Simulation summary

interstitial O near the interface of SiO2 on Si0.75Ge0.25(001) strained to Si, 1.8 Å into the Si0.75Ge0.25 from interface 1, bonded to 2 Si at charge 0, bonded to 2 Si at charge -2 / HSE (remark: one site in one model; one charge is only metastable; its rebonding leaves an atom further out short of a bond; the defect moves or rebonds away from this site; its depth differs with its charge; this method missed its lab check; includes rebonding) / vertical level above valence band of Si0.75Ge0.25 (charge -1 to 0) 0.13 eV / relaxation energy after the vertical transition (charge -1 to 0) 3.66 eV / mass-weighted displacement ΔQ between the charge states (0/-1) 10.9 amu^½ Å